rutile VO₂ (space group No. 136)
functional: LDA
remark: doubtful: it includes the strain energy of another functional's geometry
enthalpy of formation: -2.73 eV atom⁻¹
expt.: formation enthalpy = -713 kJ/mol (tetragonal)

Zn₆P₃I₂Cl, 2D form
functional: LDA
remark: doubtful
CBM depth below vacuum: 3.34 eV